Calculated properties

O at the Cu(111)/Ti(0001) coincidence interface, areal solute density 1/0.66 nm⁻², commensurate 4:3 surface cells, θ = 30°, ε(Ti) = -0.6%, -0.6% by DFT-r2SCAN (remark: not checked against measurements; an idealized interface, with no sites tried inside the Ti; the conductor would break within itself first) → interstitial-solute segregation energy to the Cu fracture surface from bulk copper (negative for favorable segregation) -1.86 eV
O at the coincidence interface of Cu(111) with N-terminated WC-type TaN(0001), one solute atom per 0.66 nm², matched at 4:3 surface cells, rotated by 30°, TaN strained by -0.6% and -0.6% by DFT-r2SCAN (remark: not checked against measurements; an idealized interface, with no sites tried inside the TaN; the fracture surfaces are metastable; the host has moments that may be an artifact) → interstitial-solute segregation energy to the Cu fracture surface from bulk copper (negative for favorable segregation) -1.88 eV
H at the Σ7 (321)[-111] symmetric tilt grain boundary in fcc Cu, one solute atom per 0.96 nm² by DFT-r2SCAN (remark: not checked against measurements) → ΔE_FS, interstitial solute from bulk Cu to the cleaved surface, solute not relocated after cleavage (negative if bound) -0.75 eV
O at the coincidence interface of Cu(111) with O-terminated α-Al2O3(0001), A = 0.72 nm² per solute, coincidence lattice of 13:4 surface meshes, azimuthal rotation 13.9°, Al2O3 strained by -4.2% and -4.2% by DFT-r2SCAN (remark: not checked against measurements; an idealized interface, with no sites tried inside the Al2O3; the host has moments that may be an artifact; the conductor would break within itself first; the fracture surfaces are metastable; the bare oxygen-rich face may have a lower form) → interstitial-solute segregation energy to the Cu fracture surface from bulk copper (negative for favorable segregation) -2.29 eV
B at the Cu/TiN coincidence phase boundary with (111) planes facing each other and N-terminated TiN, A = 0.66 nm² per solute, coincidence lattice of 4:3 surface meshes, azimuthal rotation 30°, TiN strained by -2.4% and -2.4% by DFT-r2SCAN (remark: not checked against measurements; an idealized interface, with no sites tried inside the TiN) → E_seg^FS, interstitial solute from bulk Cu to the TiN fracture surface (negative = bound) -3.58 eV
C at the coincidence interface of Cu(111) with O-terminated α-quartz SiO2(0001), one solute atom per 0.66 nm², matched at 4:1 surface cells, rotated by 0°, SiO2 strained by 2.8% and 2.8% by DFT-r2SCAN (remark: not checked against measurements; an idealized interface, with no sites tried inside the SiO2; a lower, rearranged form isn't counted; the fracture surfaces are metastable; the conductor would break within itself first; the bare oxygen-rich face may have a lower form) → interstitial-solute segregation energy to the Cu fracture surface from bulk copper (negative for favorable segregation) -1.18 eV
O at the coincidence interface of Cu(111) with Ru(0001), one solute atom per 0.72 nm², matched at 13:12 surface cells, rotated by 16.1°, Ru strained by -2.7% and -2.7% by DFT-r2SCAN (remark: not checked against measurements; an idealized interface, with no sites tried inside the Ru; the conductor would break within itself first) → interstitial-solute segregation energy to the Cu fracture surface from bulk copper (negative for favorable segregation) -1.88 eV
C at the coincidence-site-lattice interface Cu(111)/bcc Ta(110), areal solute density 1/0.78 nm⁻², commensurate 14:10 surface cells, θ = 10.2°, ε(Ta) = 3.1%, -2.7% by DFT-r2SCAN (remark: not checked against measurements; an idealized interface, with no sites tried inside the Ta; the conductor would break within itself first) → free-surface segregation energy from an interstitial site in bulk Cu (negative if bound) (solute on the Ta fracture surface) -3.96 eV
O at the coincidence interface of Cu(111) with Si-terminated 3C-SiC(111), one solute atom per 0.72 nm², matched at 13:9 surface cells, rotated by 13.9°, SiC strained by -1.4% and -1.4% by DFT-r2SCAN (remark: not checked against measurements; an idealized interface, with no sites tried inside the SiC; the conductor would break within itself first) → interstitial-solute segregation energy to the Cu fracture surface from bulk copper (negative for favorable segregation) -1.86 eV